| formula | system | theory | remark | result |
|---|---|---|---|---|
| Si–Si bond scission in Si(SiH₃)(OH)₂-SiH₃ (Si cluster model) by aqueous F⁻ in the presence of NH₄⁺ | 3 additional explicit water molecules, 1 M preassociated etchant, associative pathway | r²SCAN-D4/SMD//B3LYP-D4 | this method missed its lab check | effective activation Gibbs energy at 25 °C (maximum rise above the lowest preceding minimum, reactants included) 45.2 kJ mol⁻¹; log10 of the per-bond transition state theory rate in s⁻¹ at 25 °C with 1 M preformed etchant complex 4.9 |
| Ge–O bond cleavage in GeH₂(SiH₃)-OH (a cluster model of SiGe) by HF in aqueous solution | with 3 extra explicit water molecules and 1 M etchant, via an associative route | ωB97M-V/C-PCM//B3LYP-D4 | this method missed its lab check | effective activation Gibbs energy at 25 °C (maximum rise above the lowest preceding minimum, reactants included) 70.0 kJ mol⁻¹; log10 of the Eyring rate constant per bond (s⁻¹) at 25 °C and 1 M etchant 0.5 |
| reaction Si(OH)₃-OGa(OH)₂(H₂O) + OH⁻ (aqueous Si–O cleavage, Ga silicate cluster model) | explicit solvation by 3 further H2O, 1 mol dm⁻³ etchant, associative mechanism as an alternative to the lowest route found | r²SCAN-D4/SMD//B3LYP-D4 | this method missed its lab check; the metal has fewer neighbors than in many solids, so may react far more easily than its film; the metal may hold too few waters; forms with a further bridge, which can be much lower, were left out | effective activation Gibbs energy at 25 °C (maximum rise above the lowest preceding minimum, reactants included) 93.3 kJ mol⁻¹ |
| reaction of HF₂⁻ with the SiGe oxide model cluster Ge(OH)₃-OSiH₃ in water that breaks the Ge–O bond | with 3 extra explicit water molecules and 1 M etchant, via an associative route | PBE0-D3(BJ)/SMD//B3LYP-D4 | this method missed its lab check | effective activation Gibbs energy at 25 °C (maximum rise above the lowest preceding minimum, reactants included) 36.7 kJ mol⁻¹; log10 of the Eyring rate constant per bond (s⁻¹) at 25 °C and 1 M etchant 6.4 |
| aqueous cleavage of the In-O bond of In(OH)2(H2O)-OIn(OH)2(H2O) (a cluster model of In2O3) by oxalic acid | 3 additional explicit water molecules, 1 M etchant, pathway in which the metal first binds the incoming group | PBE0-D3(BJ)/SMD//B3LYP-D4 | this method missed its lab check; rough, as its top isn't a saddle; the metal has fewer neighbors than in many solids, so may react far more easily than its film; the metal may hold too few waters; ωB97M-V's barriers on metals are below measured ones; forms with a further bridge, which can be much lower, were left out | effective activation Gibbs energy at 25 °C (maximum rise above the lowest preceding minimum, reactants included) 50.5 kJ mol⁻¹; log10 of the Eyring rate constant per bond (s⁻¹) at 25 °C and 1 M etchant 4.0 |
| Si(OH)₂F-OSi(OH)₃ + HF₂⁻ + NH₄⁺ reaction (aqueous, Si-O cleavage, SiO₂ cluster model) | associative alternative to the most favorable pathway found, 1 M etchant as a preformed complex, 3 added explicit waters | ωB97M-V/C-PCM//B3LYP-D4 | this method missed its lab check | effective activation Gibbs energy at 25 °C (maximum rise above the lowest preceding minimum, reactants included) 51.0 kJ mol⁻¹ |
| the aqueous cleavage of the Si-N bond of Si(NH2)3-NHCH3 (a cluster model of SiCN) by HF with H3O⁺ | 3 further explicit waters, etchant at 1 mol/L, its parts already together, associative path | ωB97M-V/C-PCM//B3LYP-D4 | this method missed its lab check; probably overstates the barrier, as another protonated group would leave first; ωB97M-V's Si-N barriers are far below those from measured etch rates | effective activation Gibbs energy at 25 °C (maximum rise above the lowest preceding minimum, reactants included) 38.1 kJ mol⁻¹; log10 of the per-bond transition state theory rate in s⁻¹ at 25 °C with 1 M preformed etchant complex 6.1 |
| attack of the F⁻ ion on Si(SiH₃)₃–Cl (a cluster mimicking halogen-etched silicon) with Si–Cl bond cleavage under aqueous conditions | 1 further explicit water, etchant at 1 mol/L, associative path | ωB97M-V/SMD//B3LYP-D4 | this method missed its lab check; rough, as its top isn't a saddle; with so few waters the separated reactants lie too high, so the etchant seems too reactive | effective activation Gibbs energy at 25 °C (maximum rise above the lowest preceding minimum, reactants included) 41.4 kJ mol⁻¹; log10 of the Eyring rate constant per bond (s⁻¹) at 25 °C and 1 M etchant 5.5 |